Relaxed structures from a DFT study of interstitial C at the coincidence interface of C54 TiSi2(001) with N-terminated wurtzite AlN(000-1)

They can include metastable forms and reference structures, such as a clean host or a free molecule. Learned potentials proposed many of the starting structures, and made any amorphous part.

A slab (Al36CN36Si54Ti27, net moment 5 μB), relaxed in r2SCAN with the first 30 atoms held:
154
Lattice="9.5153 0 0 4.7153 8.2648 0 0 0 36.82" pbc="T T F"
N 11.582 5.033 13.535
N 3.676 2.253 13.556
N 5.257 5.02 13.551
N 8.428 5.037 13.63
N 9.986 7.765 13.648
N 6.824 7.767 13.685
N 6.841 2.275 13.767
N 10.032 2.282 13.76
N 13.161 7.754 13.779
Al 3.707 0.455 14.214
Al 2.186 3.245 14.186
Al 5.184 3.232 14.203
Al 3.673 5.826 14.19
Al 6.824 5.908 14.205
Al 10.04 5.924 14.163
Al 0.548 0.425 14.349
Al 6.831 0.414 14.312
Al 8.44 3.239 14.296
Si 3.765 4.089 16.39
Si 3.748 1.201 16.672
Si 6.241 5.48 16.676
Si 10.752 5.456 16.682
Si 6.358 0.007 16.789
Ti 6.246 2.646 16.754
Ti 10.914 2.659 16.809
Si 8.569 3.918 16.786
Ti 8.534 6.824 16.816
Ti 13.298 6.858 16.801
Si 6.066 8.249 16.817
Si 8.641 1.272 16.925
N 3.695 0.433 6.53
N 8.441 3.188 6.501
N 3.668 5.942 6.546
N 0.526 0.437 6.556
N 6.869 0.433 6.555
N 2.096 3.187 6.564
N 5.265 3.187 6.576
N 6.841 5.942 6.559
N 10.014 5.939 6.577
Al 3.641 2.226 6.866
Al 6.912 2.297 6.881
Al 10.008 2.322 6.859
Al 8.395 4.973 6.864
Al 11.655 5.005 6.869
Al 5.234 5.071 6.871
Al 13.173 7.72 6.882
Al 6.877 7.774 6.862
Al 9.947 7.81 6.882
N 6.842 2.248 8.829
N 10.021 2.239 8.834
N 3.698 2.281 8.842
N 5.267 4.997 8.842
N 8.436 5.028 8.835
N 11.573 5.025 8.845
N 6.791 7.783 8.83
N 10.029 7.77 8.83
N 13.168 7.815 8.829
Al 3.69 0.428 9.231
Al 3.666 5.951 9.218
Al 0.517 0.438 9.348
Al 6.875 0.435 9.345
Al 2.085 3.178 9.25
Al 5.275 3.177 9.318
Al 8.442 3.177 9.264
Al 6.842 5.947 9.271
Al 10.007 5.944 9.312
N 3.693 0.417 11.196
N 2.083 3.177 11.205
N 5.286 3.175 11.235
N 3.671 5.964 11.188
N 6.847 5.952 11.212
N 10.001 5.953 11.224
N 0.515 0.435 11.294
N 6.878 0.437 11.29
N 8.438 3.177 11.253
Al 11.6 5.026 11.628
Al 3.678 2.254 11.653
Al 5.259 5.029 11.65
Al 8.423 5.027 11.694
Al 6.833 7.773 11.733
Al 9.986 7.777 11.714
Al 6.856 2.273 11.765
Al 10.032 2.275 11.755
Al 13.173 7.762 11.775
Si 4.942 3.348 18.819
Ti 12.133 4.734 18.783
Ti 5.008 0.602 18.872
Si 2.697 1.997 18.874
Si 7.398 1.99 18.928
Si 9.737 3.334 18.928
Ti 7.375 4.736 18.892
Si 5.034 6.123 18.872
Si 9.793 6.13 18.885
Si 7.312 7.479 18.91
Si 12.085 7.477 18.92
Ti 9.78 0.597 19.03
Ti 2.628 0.614 21.035
Si 5.049 2.017 21.003
Si 2.59 3.356 20.992
Ti 5.01 4.719 21.017
Ti 9.749 4.747 21.033
Si 7.405 6.129 21.042
Si 12.17 6.095 21.002
Si 9.703 7.481 21.02
Ti 7.407 0.593 21.056
Si 9.792 2.022 21.09
Si 7.35 3.34 21.054
Si 4.957 7.433 21.082
Ti 3.82 2.675 23.144
Si 10.98 4.041 23.136
Si 3.784 5.414 23.145
Ti 10.937 6.803 23.134
Si 8.577 8.197 23.138
Si 1.417 1.274 23.184
Si 6.163 1.296 23.156
Ti 8.57 2.671 23.209
Si 6.229 4.075 23.192
Si 8.53 5.399 23.163
Ti 6.185 6.793 23.189
Si 13.349 8.188 23.182
Si 10.934 5.395 25.209
Si 3.814 1.242 25.279
Si 8.571 1.247 25.332
Ti 6.19 2.657 25.334
Ti 10.966 2.678 25.318
Si 3.886 4.093 25.265
Ti 8.525 6.813 25.263
Ti 13.34 6.787 25.314
Si 6.196 8.217 25.326
Si 10.941 8.21 25.255
Si 8.539 4.085 25.354
Si 6.158 5.395 25.365
Si 9.759 6.085 27.276
Si 12.004 7.38 27.334
Si 2.73 1.891 27.422
Ti 12.121 4.655 27.363
Si 7.301 7.52 27.424
Ti 5.039 0.603 27.491
Si 7.476 1.977 27.474
Si 4.897 3.38 27.468
Si 9.706 3.427 27.461
Ti 9.758 0.634 27.573
Ti 7.372 4.751 27.657
Si 5.006 6.195 27.662
C 4.398 7.473 29.14
Si 1.475 2.47 29.349
Si 6.038 2.509 29.338
Si 8.746 7.08 29.317
Ti 10.334 5.016 29.437
Si 12.656 6.085 29.438
Ti 7.286 0.297 29.509
Ti 8.514 2.81 29.716
Si 9.749 0.577 30.307
Si 7.919 5.196 30.332

A slab (Al36N36Si54Ti27, net moment 6.2 μB), relaxed in r2SCAN with the first 30 atoms held:
153
Lattice="9.5153 0 0 4.7153 8.2648 0 0 0 36.82" pbc="T T F"
N 11.582 5.033 13.535
N 3.676 2.253 13.556
N 5.257 5.02 13.551
N 8.428 5.037 13.63
N 9.986 7.765 13.648
N 6.824 7.767 13.685
N 6.841 2.275 13.767
N 10.032 2.282 13.76
N 13.161 7.754 13.779
Al 3.707 0.455 14.214
Al 2.186 3.245 14.186
Al 5.184 3.232 14.203
Al 3.673 5.826 14.19
Al 6.824 5.908 14.205
Al 10.04 5.924 14.163
Al 0.548 0.425 14.349
Al 6.831 0.414 14.312
Al 8.44 3.239 14.296
Si 3.765 4.089 16.39
Si 3.748 1.201 16.672
Si 6.241 5.48 16.676
Si 10.752 5.456 16.682
Si 6.358 0.007 16.789
Ti 6.246 2.646 16.754
Ti 10.914 2.659 16.809
Si 8.569 3.918 16.786
Ti 8.534 6.824 16.816
Ti 13.298 6.858 16.801
Si 6.066 8.249 16.817
Si 8.641 1.272 16.925
N 3.696 0.432 6.529
N 8.442 3.186 6.5
N 3.669 5.941 6.546
N 0.527 0.436 6.556
N 6.87 0.432 6.555
N 2.096 3.185 6.564
N 5.266 3.186 6.576
N 6.842 5.941 6.559
N 10.014 5.938 6.577
Al 3.643 2.224 6.866
Al 6.913 2.297 6.88
Al 10.009 2.321 6.859
Al 8.395 4.971 6.864
Al 11.655 5.004 6.869
Al 5.235 5.07 6.87
Al 13.174 7.719 6.882
Al 6.878 7.773 6.862
Al 9.948 7.809 6.882
N 6.842 2.248 8.828
N 10.021 2.239 8.833
N 3.698 2.28 8.841
N 5.267 4.997 8.842
N 8.436 5.028 8.835
N 11.573 5.024 8.845
N 6.791 7.783 8.83
N 10.029 7.77 8.83
N 13.169 7.815 8.829
Al 3.69 0.428 9.231
Al 3.666 5.951 9.218
Al 0.517 0.437 9.348
Al 6.875 0.434 9.345
Al 2.085 3.178 9.252
Al 5.275 3.177 9.316
Al 8.442 3.177 9.264
Al 6.841 5.947 9.271
Al 10.006 5.943 9.312
N 3.693 0.416 11.195
N 2.082 3.177 11.205
N 5.285 3.175 11.234
N 3.671 5.964 11.188
N 6.847 5.952 11.211
N 10.001 5.952 11.223
N 0.515 0.435 11.294
N 6.877 0.437 11.289
N 8.438 3.177 11.253
Al 11.599 5.026 11.629
Al 3.679 2.254 11.653
Al 5.259 5.029 11.65
Al 8.423 5.027 11.694
Al 6.833 7.773 11.733
Al 9.986 7.777 11.714
Al 6.856 2.273 11.765
Al 10.032 2.275 11.756
Al 13.173 7.762 11.775
Si 4.939 3.346 18.813
Ti 12.133 4.732 18.783
Ti 5.008 0.599 18.871
Si 2.694 1.995 18.879
Si 7.398 1.99 18.925
Si 9.737 3.334 18.932
Ti 7.374 4.739 18.892
Si 5.033 6.128 18.872
Si 9.794 6.129 18.888
Si 7.312 7.481 18.913
Si 12.085 7.476 18.918
Ti 9.779 0.6 19.03
Ti 2.627 0.612 21.048
Si 5.047 2.016 20.998
Si 7.352 3.341 21.047
Si 2.583 3.358 20.994
Ti 5.007 4.718 21.003
Ti 9.744 4.749 21.042
Si 7.402 6.127 21.049
Si 12.159 6.095 20.997
Si 9.697 7.484 21.026
Ti 7.404 0.593 21.052
Si 9.797 2.018 21.094
Si 4.954 7.431 21.077
Si 6.155 1.293 23.148
Ti 3.804 2.659 23.134
Si 3.785 5.422 23.121
Ti 10.933 6.805 23.134
Si 1.402 1.248 23.215
Ti 8.572 2.668 23.199
Si 10.975 4.045 23.151
Si 6.213 4.056 23.163
Si 8.524 5.407 23.179
Ti 6.18 6.8 23.189
Si 8.582 8.192 23.166
Si 13.346 8.193 23.175
Si 3.821 4.086 25.215
Si 10.889 5.42 25.233
Si 10.929 8.218 25.249
Si 3.765 1.249 25.294
Si 8.606 1.239 25.347
Ti 6.189 2.665 25.322
Ti 10.961 2.676 25.329
Si 8.588 4.06 25.331
Si 6.156 5.394 25.308
Ti 8.527 6.801 25.322
Ti 13.314 6.787 25.286
Si 6.212 8.186 25.407
Ti 12.121 4.744 27.337
Si 12.047 7.497 27.347
Ti 5.032 0.686 27.447
Si 4.828 3.446 27.381
Si 9.744 6.183 27.418
Si 2.661 1.91 27.496
Si 7.474 1.945 27.456
Si 9.772 3.397 27.474
Ti 7.312 4.641 27.477
Si 5.053 6.066 27.456
Si 7.424 7.406 27.648
Ti 9.747 0.582 27.651
Si 6.014 2.685 29.239
Si 13.286 6.751 29.353
Ti 6.982 0.419 29.539
Si 1.388 2.383 29.476
Ti 10.63 5.105 29.481
Ti 8.458 2.999 29.632
Si 9.425 7.483 29.566
Si 8.111 5.591 29.713
Si 9.444 0.646 30.326

A slab (Al36N36Si54Ti27, net moment 5.9 μB), relaxed in r2SCAN with the first 30 atoms held:
153
Lattice="9.5153 0 0 4.7153 8.2648 0 0 0 36.82" pbc="T T F"
N 11.582 5.033 13.535
N 3.676 2.253 13.556
N 5.257 5.02 13.551
N 8.428 5.037 13.63
N 9.986 7.765 13.648
N 6.824 7.767 13.685
N 6.841 2.275 13.767
N 10.032 2.282 13.76
N 13.161 7.754 13.779
Al 3.707 0.455 14.214
Al 2.186 3.245 14.186
Al 5.184 3.232 14.203
Al 3.673 5.826 14.19
Al 6.824 5.908 14.205
Al 10.04 5.924 14.163
Al 0.548 0.425 14.349
Al 6.831 0.414 14.312
Al 8.44 3.239 14.296
Si 3.765 4.089 16.39
Si 3.748 1.201 16.672
Si 6.241 5.48 16.676
Si 10.752 5.456 16.682
Si 6.358 0.007 16.789
Ti 6.246 2.646 16.754
Ti 10.914 2.659 16.809
Si 8.569 3.918 16.786
Ti 8.534 6.824 16.816
Ti 13.298 6.858 16.801
Si 6.066 8.249 16.817
Si 8.641 1.272 16.925
N 3.697 0.433 6.517
N 8.441 3.186 6.489
N 3.667 5.942 6.533
N 0.521 0.438 6.552
N 6.869 0.432 6.553
N 2.096 3.186 6.577
N 5.267 3.182 6.573
N 6.841 5.941 6.565
N 10.017 5.942 6.574
Al 10.018 2.33 6.849
Al 3.631 2.23 6.856
Al 6.916 2.296 6.877
Al 8.425 4.955 6.874
Al 11.656 4.992 6.86
Al 5.206 5.053 6.88
Al 13.169 7.718 6.879
Al 6.877 7.807 6.872
Al 9.948 7.813 6.879
N 6.843 2.248 8.826
N 10.012 2.233 8.834
N 3.709 2.276 8.843
N 5.277 5.003 8.834
N 8.426 5.035 8.828
N 11.573 5.037 8.846
N 6.792 7.772 8.823
N 10.028 7.772 8.828
N 13.168 7.813 8.826
Al 3.695 0.43 9.233
Al 2.086 3.179 9.209
Al 3.663 5.955 9.222
Al 0.513 0.437 9.347
Al 6.875 0.435 9.343
Al 5.278 3.173 9.316
Al 8.441 3.173 9.264
Al 6.842 5.948 9.307
Al 10.008 5.948 9.311
N 3.691 0.415 11.196
N 2.083 3.177 11.19
N 5.287 3.177 11.233
N 3.674 5.963 11.188
N 6.847 5.952 11.224
N 9.998 5.953 11.222
N 0.516 0.433 11.292
N 6.878 0.437 11.288
N 8.437 3.179 11.251
Al 3.675 2.257 11.646
Al 11.599 5.021 11.622
Al 10.036 2.277 11.747
Al 5.256 5.027 11.659
Al 8.426 5.025 11.702
Al 6.833 7.776 11.742
Al 9.986 7.777 11.715
Al 6.857 2.273 11.765
Al 13.174 7.762 11.777
Si 4.942 3.349 18.821
Ti 12.134 4.735 18.781
Ti 5.009 0.601 18.871
Si 2.698 1.999 18.873
Si 7.398 1.991 18.929
Si 9.737 3.336 18.929
Ti 7.375 4.736 18.892
Si 5.035 6.124 18.876
Si 9.793 6.128 18.887
Si 7.311 7.478 18.909
Si 12.084 7.475 18.92
Ti 9.78 0.596 19.029
Ti 2.627 0.613 21.031
Si 5.05 2.014 21.002
Si 2.586 3.357 20.991
Ti 5.007 4.719 21.023
Ti 9.748 4.747 21.039
Si 7.402 6.13 21.042
Si 12.174 6.093 21.004
Si 9.711 7.482 21.018
Ti 7.408 0.592 21.055
Si 9.79 2.019 21.087
Si 7.345 3.343 21.054
Si 4.955 7.435 21.084
Ti 3.825 2.682 23.134
Si 10.986 4.041 23.147
Ti 10.941 6.791 23.134
Si 8.576 8.181 23.129
Si 1.42 1.281 23.177
Si 6.165 1.29 23.153
Ti 8.566 2.678 23.199
Si 6.231 4.088 23.203
Si 3.778 5.411 23.159
Si 8.523 5.407 23.168
Ti 6.185 6.793 23.19
Si 13.348 8.192 23.186
Si 3.816 1.252 25.218
Si 10.936 5.385 25.248
Si 10.976 8.182 25.234
Si 8.564 1.277 25.332
Ti 6.191 2.662 25.326
Ti 10.963 2.672 25.325
Si 3.872 4.087 25.291
Si 8.546 4.097 25.346
Ti 8.548 6.812 25.286
Ti 13.338 6.798 25.324
Si 6.191 8.205 25.312
Si 6.135 5.412 25.403
Ti 5.03 0.592 27.34
Si 9.819 6.103 27.344
Si 2.809 1.892 27.384
Ti 12.12 4.652 27.446
Si 12.121 7.419 27.419
Ti 9.838 0.697 27.479
Si 7.379 1.941 27.474
Si 4.973 3.426 27.494
Si 9.676 3.392 27.456
Si 7.295 7.534 27.457
Ti 7.404 4.754 27.65
Si 4.929 6.195 27.646
Si 1.622 2.654 29.24
Si 8.576 6.847 29.351
Ti 6.531 0.242 29.481
Si 6.249 2.959 29.475
Ti 10.17 4.92 29.537
Ti 8.694 2.343 29.634
Si 12.442 6.123 29.565
Si 13.762 8.013 29.716
Si 7.708 4.697 30.326

A slab (Al36CN36Si54Ti27, net moment 2.1 μB), relaxed in r2SCAN with the first 30 atoms held:
154
Lattice="9.5153 0 0 4.7153 8.2648 0 0 0 36.82" pbc="T T F"
N 11.582 5.033 13.535
N 3.676 2.253 13.556
N 5.257 5.02 13.551
N 8.428 5.037 13.63
N 9.986 7.765 13.648
N 6.824 7.767 13.685
N 6.841 2.275 13.767
N 10.032 2.282 13.76
N 13.161 7.754 13.779
Al 3.707 0.455 14.214
Al 2.186 3.245 14.186
Al 5.184 3.232 14.203
Al 3.673 5.826 14.19
Al 6.824 5.908 14.205
Al 10.04 5.924 14.163
Al 0.548 0.425 14.349
Al 6.831 0.414 14.312
Al 8.44 3.239 14.296
Si 3.765 4.089 16.39
Si 3.748 1.201 16.672
Si 6.241 5.48 16.676
Si 10.752 5.456 16.682
Si 6.358 0.007 16.789
Ti 6.246 2.646 16.754
Ti 10.914 2.659 16.809
Si 8.569 3.918 16.786
Ti 8.534 6.824 16.816
Ti 13.298 6.858 16.801
Si 6.066 8.249 16.817
Si 8.641 1.272 16.925
C 11.548 6.808 6.179
N 12.758 6.127 6.327
N 11.55 8.187 6.282
N 10.332 6.108 6.376
N 0.546 0.446 6.533
N 5.248 3.187 6.513
N 8.475 3.207 6.482
N 6.863 5.964 6.515
N 3.645 0.459 6.563
N 2.094 3.113 6.584
Al 6.869 2.469 6.843
Al 5.384 4.963 6.833
Al 8.398 5.005 6.8
Al 6.824 7.784 6.848
Al 3.682 2.261 6.858
Al 10.021 2.262 6.85
Al 13.284 7.846 6.949
Al 11.591 4.818 7.002
Al 9.839 7.863 6.977
N 6.865 2.22 8.756
N 8.476 5.045 8.762
N 5.208 5.054 8.76
N 13.158 7.785 8.84
N 10.011 2.243 8.862
N 3.68 2.26 8.881
N 11.597 5.017 8.884
N 6.8 7.794 8.857
N 10.006 7.788 8.863
Al 5.261 3.18 9.206
Al 8.451 3.184 9.235
Al 6.845 5.96 9.197
Al 0.521 0.438 9.332
Al 3.667 0.436 9.288
Al 2.082 3.146 9.279
Al 3.66 5.959 9.326
Al 10.012 5.954 9.327
Al 6.87 0.436 9.353
N 3.69 0.415 11.231
N 2.079 3.175 11.226
N 5.295 3.186 11.179
N 8.429 3.186 11.236
N 6.847 5.939 11.174
N 3.673 5.962 11.232
N 10 5.951 11.228
N 0.509 0.431 11.294
N 6.877 0.442 11.29
Al 3.689 2.262 11.638
Al 11.592 5.016 11.643
Al 10.024 2.272 11.743
Al 5.272 5.021 11.654
Al 8.416 5.027 11.693
Al 6.826 7.764 11.721
Al 9.984 7.779 11.719
Al 6.851 2.285 11.75
Al 13.174 7.772 11.792
Si 4.942 3.349 18.821
Ti 12.134 4.735 18.782
Ti 5.009 0.601 18.871
Si 2.698 1.999 18.873
Si 7.398 1.992 18.929
Si 9.737 3.336 18.929
Ti 7.375 4.736 18.892
Si 5.035 6.124 18.876
Si 9.793 6.128 18.887
Si 7.311 7.478 18.909
Si 12.084 7.475 18.92
Ti 9.78 0.597 19.029
Ti 2.627 0.613 21.031
Si 5.05 2.014 21.002
Si 2.586 3.357 20.991
Ti 5.007 4.719 21.023
Ti 9.748 4.747 21.039
Si 7.402 6.13 21.042
Si 12.174 6.093 21.005
Si 9.711 7.482 21.018
Ti 7.408 0.592 21.055
Si 9.79 2.019 21.087
Si 7.345 3.343 21.054
Si 4.955 7.435 21.084
Ti 3.825 2.682 23.134
Si 10.986 4.041 23.147
Ti 10.941 6.791 23.134
Si 8.576 8.181 23.129
Si 1.42 1.281 23.178
Si 6.165 1.29 23.153
Ti 8.566 2.679 23.199
Si 6.231 4.088 23.203
Si 3.778 5.411 23.16
Si 8.524 5.407 23.168
Ti 6.185 6.793 23.19
Si 13.348 8.193 23.186
Si 3.815 1.251 25.218
Si 10.936 5.384 25.248
Si 10.976 8.182 25.234
Si 8.564 1.277 25.333
Ti 6.191 2.662 25.326
Ti 10.963 2.672 25.326
Si 3.872 4.087 25.291
Si 8.546 4.097 25.347
Ti 8.548 6.812 25.286
Ti 13.338 6.798 25.324
Si 6.191 8.205 25.313
Si 6.136 5.412 25.403
Ti 5.031 0.593 27.34
Si 9.819 6.103 27.344
Si 2.809 1.892 27.384
Ti 12.12 4.652 27.446
Si 12.121 7.418 27.419
Ti 9.837 0.696 27.48
Si 7.379 1.942 27.475
Si 4.973 3.426 27.494
Si 9.676 3.393 27.456
Si 7.296 7.535 27.457
Si 4.929 6.195 27.647
Ti 7.404 4.755 27.65
Si 1.622 2.654 29.24
Si 8.579 6.849 29.351
Ti 6.532 0.243 29.48
Si 6.249 2.962 29.476
Ti 10.171 4.921 29.537
Ti 8.694 2.344 29.634
Si 12.443 6.124 29.564
Si 13.762 8.015 29.718
Si 7.709 4.698 30.326

A slab (Al36N36Si54Ti27, net moment 6.2 μB), relaxed in r2SCAN with the first 30 atoms held:
153
Lattice="9.5153 0 0 4.7153 8.2648 0 0 0 36.82" pbc="T T F"
N 11.582 5.033 13.535
N 3.676 2.253 13.556
N 5.257 5.02 13.551
N 8.428 5.037 13.63
N 9.986 7.765 13.648
N 6.824 7.767 13.685
N 6.841 2.275 13.767
N 10.032 2.282 13.76
N 13.161 7.754 13.779
Al 3.707 0.455 14.214
Al 2.186 3.245 14.186
Al 5.184 3.232 14.203
Al 3.673 5.826 14.19
Al 6.824 5.908 14.205
Al 10.04 5.924 14.163
Al 0.548 0.425 14.349
Al 6.831 0.414 14.312
Al 8.44 3.239 14.296
Si 3.765 4.089 16.39
Si 3.748 1.201 16.672
Si 6.241 5.48 16.676
Si 10.752 5.456 16.682
Si 6.358 0.007 16.789
Ti 6.246 2.646 16.754
Ti 10.914 2.659 16.809
Si 8.569 3.918 16.786
Ti 8.534 6.824 16.816
Ti 13.298 6.858 16.801
Si 6.066 8.249 16.817
Si 8.641 1.272 16.925
N 0.524 0.433 6.489
N 5.268 3.187 6.546
N 3.693 0.436 6.571
N 6.869 0.433 6.556
N 2.095 3.187 6.564
N 8.444 3.187 6.562
N 3.667 5.939 6.578
N 6.84 5.944 6.559
N 10.011 5.941 6.554
Al 10.065 2.221 6.86
Al 3.697 2.322 6.869
Al 6.806 2.297 6.884
Al 5.289 4.979 6.871
Al 11.544 5.006 6.871
Al 8.445 5.068 6.868
Al 10 7.72 6.885
Al 6.767 7.773 6.86
Al 13.226 7.812 6.879
N 3.673 2.241 8.843
N 6.886 2.245 8.832
N 10.002 2.271 8.833
N 5.24 5.042 8.843
N 8.41 4.987 8.84
N 11.623 5.024 8.847
N 6.835 7.786 8.829
N 10.005 7.814 8.833
N 13.15 7.776 8.827
Al 5.271 3.179 9.221
Al 10.007 5.942 9.211
Al 0.519 0.437 9.277
Al 3.689 0.428 9.322
Al 6.875 0.435 9.346
Al 2.085 3.177 9.255
Al 8.442 3.174 9.343
Al 6.84 5.948 9.269
Al 3.666 5.954 9.316
N 3.692 0.417 11.238
N 2.081 3.177 11.207
N 5.285 3.176 11.191
N 3.67 5.964 11.233
N 6.847 5.953 11.211
N 10.001 5.953 11.178
N 0.515 0.434 11.263
N 6.878 0.436 11.29
N 8.438 3.176 11.287
Al 11.586 5.026 11.628
Al 3.685 2.265 11.652
Al 5.264 5.02 11.65
Al 8.429 5.036 11.689
Al 6.823 7.772 11.737
Al 9.992 7.766 11.712
Al 6.845 2.274 11.76
Al 10.037 2.266 11.758
Al 13.178 7.772 11.781
Si 4.94 3.345 18.821
Ti 12.132 4.731 18.781
Ti 5.006 0.597 18.871
Si 2.695 1.995 18.873
Si 7.396 1.987 18.929
Si 9.735 3.331 18.929
Ti 7.372 4.732 18.892
Si 5.033 6.119 18.876
Si 9.79 6.123 18.887
Si 7.309 7.474 18.909
Si 12.081 7.471 18.92
Ti 9.777 0.592 19.029
Ti 2.624 0.608 21.031
Si 5.046 2.009 21.002
Si 2.582 3.352 20.991
Ti 5.003 4.714 21.023
Ti 9.744 4.742 21.039
Si 7.398 6.125 21.042
Si 12.17 6.088 21.004
Si 9.707 7.477 21.018
Ti 7.404 0.587 21.055
Si 9.786 2.014 21.087
Si 7.341 3.338 21.054
Si 4.951 7.429 21.084
Ti 3.819 2.674 23.134
Si 10.98 4.033 23.147
Ti 10.936 6.783 23.134
Si 8.571 8.173 23.13
Si 1.415 1.272 23.177
Si 6.16 1.282 23.153
Ti 8.561 2.67 23.199
Si 6.225 4.08 23.203
Si 3.773 5.403 23.159
Si 8.518 5.399 23.168
Ti 6.18 6.785 23.19
Si 13.342 8.184 23.186
Si 3.809 1.243 25.218
Si 10.93 5.376 25.249
Si 10.97 8.174 25.234
Si 8.557 1.268 25.332
Ti 6.185 2.653 25.327
Ti 10.956 2.664 25.325
Si 3.865 4.078 25.291
Si 8.539 4.088 25.347
Ti 8.542 6.803 25.286
Ti 13.331 6.79 25.324
Si 6.185 8.196 25.312
Si 6.129 5.403 25.403
Ti 5.023 0.583 27.34
Si 9.812 6.094 27.345
Si 2.801 1.882 27.384
Ti 12.112 4.642 27.446
Si 12.115 7.409 27.419
Ti 9.831 0.686 27.479
Si 7.372 1.93 27.474
Si 4.966 3.416 27.494
Si 9.669 3.382 27.456
Si 7.289 7.524 27.457
Si 4.922 6.185 27.647
Ti 7.396 4.744 27.651
Si 1.615 2.643 29.24
Si 8.57 6.838 29.352
Ti 6.521 0.229 29.482
Si 6.241 2.947 29.475
Ti 10.162 4.909 29.538
Ti 8.687 2.331 29.633
Si 12.434 6.112 29.565
Si 13.753 8.001 29.716
Si 7.699 4.685 30.326

A slab (Al36CN36Si54Ti27, net moment 5 μB), relaxed in r2SCAN with the first 30 atoms held:
154
Lattice="9.5153 0 0 4.7153 8.2648 0 0 0 36.82" pbc="T T F"
N 11.582 5.033 13.535
N 3.676 2.253 13.556
N 5.257 5.02 13.551
N 8.428 5.037 13.63
N 9.986 7.765 13.648
N 6.824 7.767 13.685
N 6.841 2.275 13.767
N 10.032 2.282 13.76
N 13.161 7.754 13.779
Al 3.707 0.455 14.214
Al 2.186 3.245 14.186
Al 5.184 3.232 14.203
Al 3.673 5.826 14.19
Al 6.824 5.908 14.205
Al 10.04 5.924 14.163
Al 0.548 0.425 14.349
Al 6.831 0.414 14.312
Al 8.44 3.239 14.296
Si 3.765 4.089 16.39
Si 3.748 1.201 16.672
Si 6.241 5.48 16.676
Si 10.752 5.456 16.682
Si 6.358 0.007 16.789
Ti 6.246 2.646 16.754
Ti 10.914 2.659 16.809
Si 8.569 3.918 16.786
Ti 8.534 6.824 16.816
Ti 13.298 6.858 16.801
Si 6.066 8.249 16.817
Si 8.641 1.272 16.925
N 3.696 0.432 6.529
N 8.441 3.187 6.5
N 3.669 5.942 6.546
N 0.526 0.437 6.556
N 6.869 0.432 6.555
N 2.096 3.186 6.564
N 5.265 3.187 6.576
N 6.841 5.941 6.559
N 10.013 5.938 6.577
Al 3.642 2.225 6.866
Al 6.912 2.297 6.88
Al 10.008 2.321 6.859
Al 8.395 4.972 6.864
Al 11.655 5.005 6.869
Al 5.234 5.071 6.87
Al 13.173 7.72 6.882
Al 6.878 7.773 6.862
Al 9.947 7.809 6.881
N 6.842 2.248 8.828
N 10.021 2.239 8.833
N 3.698 2.281 8.841
N 5.267 4.997 8.842
N 8.436 5.028 8.835
N 11.573 5.024 8.845
N 6.79 7.783 8.83
N 10.029 7.77 8.83
N 13.168 7.815 8.829
Al 3.69 0.428 9.231
Al 3.666 5.951 9.218
Al 0.517 0.437 9.348
Al 6.874 0.434 9.345
Al 2.085 3.178 9.252
Al 5.274 3.177 9.317
Al 8.442 3.177 9.264
Al 6.841 5.947 9.271
Al 10.006 5.943 9.311
N 3.693 0.417 11.196
N 2.082 3.177 11.205
N 5.286 3.175 11.234
N 3.671 5.964 11.188
N 6.847 5.952 11.211
N 10.001 5.952 11.223
N 0.515 0.435 11.294
N 6.877 0.437 11.289
N 8.438 3.177 11.253
Al 11.599 5.026 11.629
Al 3.679 2.254 11.653
Al 5.259 5.029 11.65
Al 8.423 5.027 11.694
Al 6.833 7.773 11.733
Al 9.986 7.777 11.714
Al 6.856 2.273 11.765
Al 10.032 2.275 11.756
Al 13.173 7.762 11.775
Si 4.942 3.347 18.822
Ti 12.134 4.734 18.783
Ti 5.009 0.6 18.871
Si 2.696 2.001 18.875
Si 7.399 1.991 18.928
Si 9.735 3.333 18.929
Ti 7.375 4.735 18.889
Si 5.035 6.122 18.874
Si 9.791 6.126 18.887
Si 7.311 7.48 18.907
Si 12.085 7.474 18.921
Ti 9.779 0.597 19.028
Ti 2.626 0.612 21.033
Si 5.053 2.013 21
Si 7.348 3.344 21.048
Si 2.573 3.358 21
Ti 4.999 4.72 21.023
Ti 9.748 4.747 21.037
Si 7.398 6.128 21.038
Si 12.169 6.094 21.011
Si 9.712 7.482 21.02
Ti 7.411 0.589 21.056
Si 9.794 2.018 21.089
Si 4.952 7.432 21.082
Ti 3.82 2.685 23.13
Ti 10.93 6.783 23.148
Si 8.581 8.191 23.129
Si 1.419 1.272 23.183
Si 6.167 1.27 23.15
Ti 8.571 2.672 23.197
Si 6.221 4.08 23.178
Si 10.983 4.07 23.16
Si 3.768 5.419 23.177
Si 8.515 5.408 23.154
Ti 6.185 6.797 23.186
Si 13.35 8.166 23.192
Si 3.798 1.273 25.215
Si 8.615 1.242 25.318
Ti 6.197 2.659 25.282
Ti 10.953 2.682 25.305
Si 3.829 4.064 25.29
Si 8.55 4.085 25.319
Si 10.875 5.423 25.338
Ti 8.555 6.816 25.259
Si 6.193 8.182 25.346
Si 10.99 8.185 25.258
Si 6.134 5.407 25.361
Ti 13.32 6.782 25.388
Ti 5.054 0.679 27.351
Si 7.457 1.896 27.356
Si 2.753 1.961 27.387
Si 4.946 3.392 27.441
Si 9.646 3.358 27.436
Si 9.668 6.221 27.448
Si 7.503 7.722 27.385
Ti 12.061 4.628 27.479
Ti 9.817 0.542 27.582
Ti 7.369 4.723 27.573
Si 4.909 5.934 27.558
Si 12.095 7.515 27.571
C 6.339 6.741 28.464
Si 6.072 2.265 29.323
Si 1.522 2.646 29.282
Ti 8.632 2.196 29.609
Ti 9.729 4.839 29.553
Ti 10.239 7.627 29.559
Si 12.151 5.903 29.698
Si 7.577 6.329 29.772
Si 13.048 7.984 29.788
Si 7.274 4.109 30.434
